First-principles data

We ran HSE06 on the (110) facet of borcarite Ca4Mg[B4O6(OH)6](CO3)2 (O termination above H, from the bulk band edges) and found that its ionization potential is 6.97 eV. We ran r²SCAN+rVV10 on a random solid solution of ZnCdTe (Zn fraction 0.75) [P6_3mc, no. 186] and found that its mixing energy is 7.9 meV/atom, its interaction parameter is 0.085 eV per shared site, its density is 5.74 g/cm³ and its volume above Vegard's law is -0.1 %. When the (100) facet of ordered Hg0.2Cd0.8O [I4/m, no. 87] (HgO termination above CdO and, on the other side, CdO termination above CdO and CdO) is calculated with r2SCAN, the mean surface energy is 0.90 J/m² and the mean tensile surface stress averaged over directions is 1.8 N/m. We ran r²SCAN+rVV10 with HSE06 band edges on a vacancy on the Cd sublattice (VCd) in ordered CdTe0.2S0.8 [I-4m2, no. 119] (site 4e at 0 0 0.19, in the growth that favours it most) (remark: further charges may be stable) and found that its formation energy with Fermi level at valence band top (charge +3) is 1.89 eV, its formation energy with Fermi level at valence band top (charge +2) is 1.50 eV, its formation energy with Fermi level at valence band top (charge -1) is 1.83 eV and its formation energy with Fermi level at valence band top (charge -2) is 3.05 eV. When the (001) facet of HfTaC2 [P4/mmm, no. 123] (HfC termination above TaC) is calculated with r2SCAN, the work function is 3.21 eV. When a B-on-Si substitution (BSi) in hafnon (HfSiO4) is calculated with r2SCAN, the transition level above valence band (+1/0) is -0.08 eV and the transition level above valence band (0/-1) is 0.52 eV. We ran r2SCAN on a neutral vacancy on the C sublattice (v_C) in V4SiC2 [Cmcm, no. 63] (C-rich) and found that its unrelaxed formation energy is 2.17 eV and its change of net moment is 0.0 μB. When Ge on P's site in B6P [R-3m] (in the growth that favours it most) is calculated with r²SCAN with HSE06 band edges, the formation energy with Fermi level at valence band top (charge +1) is 1.61 eV, the formation energy with Fermi level at valence band top (charge 0) is 0.99 eV and the formation energy with Fermi level at valence band top (charge -1) is 1.86 eV. We ran r²SCAN+rVV10 on a random solid solution of CdSeS (S fraction 0.629) [F-43m, no. 216] and found that its energy of formation is -0.76 eV per atom. We ran r2SCAN on a random alloy of Nb0.75Cr0.25B2 [P6/mmm] and found that its volume is 9.0 Å³ per atom. We ran DD-RSH-CAM on a Mo-on-As substitution (MoAs) in alpha-quartz-type GaAsO4 [P3_121, no. 152] and found that its transition level above valence band (+1/0) is 5.60 eV, its transition level below conduction band (+1/0) is 2.35 eV, its transition level above valence band (0/-1) is 7.40 eV and its transition level below conduction band (0/-1) is 0.55 eV. We ran r2SCAN on interstitial H in Cu2O [Pn-3m] and found that its transition level above valence band (+1/0) is 0.11 eV. We ran r²SCAN with HSE06 band edges on Ca on In's site in CaIn2S4 [Cccm] and found that its transition level above valence band (+1/0) is 0.69 eV, its transition level below conduction band (+1/0) is 2.41 eV, its transition level above valence band (0/-1) is 0.78 eV and its transition level below conduction band (0/-1) is 2.33 eV. We ran HSE06 on O on N's site next to O on N's site in wurtzite GaN [P63mc] and found that its binding energy (positive if they attract) (O_N(+1) + O_N(+1) → O_N–O_N(+2)) is -0.46 eV and its binding energy (positive if they attract) (O_N(+1) + O_N(+1) + 2 e⁻ → O_N–O_N(0)) is -0.28 eV. We ran HSE06 on the (111) facet of double perovskite La2NiMnO6 [P2_1/c, no. 14] (2 O termination above 2 O and O, from the bulk band edges) and found that its electron affinity is 3.88 eV. We ran HSE06 on a vacancy on the Ag sublattice (VAg) in AgIn5S8 [F-43m, no. 216] and found that its transition level above valence band (+3/-1) is 0.46 eV and its transition level below conduction band (+3/-1) is 0.49 eV. When antisite Sc on the Te sublattice (ScTe) in Sc2TeO6 [P4_2/mnm, no. 136] (in the growth that favours it most) is calculated with r²SCAN with HSE06 band edges, the formation energy with Fermi level in mid gap is 3.04 eV. When the (010) surface of YPtAl2 [Cmcm] (ending in Y over 2 Al) is calculated with r2SCAN, the tensile surface stress averaged over directions is 0.7 N/m. When the In-C pair (InGa–CO) in beta-Ga2O3 [C2/m, no. 12] is calculated with HSE06 (remark: the host may rearrange around C_O–In_Ga(+2); the host may rearrange around C_O(+2)), the binding energy (positive if they attract) (C_O(+2) + In_Ga(0) → C_O–In_Ga(+2)) is -0.09 eV. We ran r²SCAN with HSE06 band edges on a vanadium-on-Cu substitution in BaSrCu2Se2F2 [P4mm, no. 99] and found that its zero phonon line (hole capture at charge 0) is 1.57 eV, its relaxation energy (hole capture at charge 0) is 0.41 eV, its mean phonon energy (hole capture at charge 0) is 18 meV, its lower bound on the Huang Rhys factor (hole capture at charge 0) is 22.6, its classical barrier to nonradiative capture (hole capture at charge 0) is 0.83 eV and its emission peak if radiative (hole capture at charge 0) is 1.16 eV. When the (10-11) facet of Nb4VS8 [P6_3/mmc, no. 194] (2 S termination above 4 Nb) is calculated with r2SCAN, the work function is 3.97 eV. We ran r²SCAN+U on the (10-14) facet of Ba2NiTeO6 [R-3m, no. 166] (a half layer of Ba termination above O, from the bulk band edges) and found that its ionization potential is 4.73 eV. We ran HSE06 on the (013) surface of Ag2MgFeF7 [Imma] (ending in 2 F over 2 F and AgMg2Fe, from the bulk band edges) and found that its electron affinity is 4.26 eV. When the (0001) surface of W2Se3S [P-6m2] (ending in S over W, from the bulk band edges) is calculated with r²SCAN+rVV10, the ionization potential is 5.15 eV.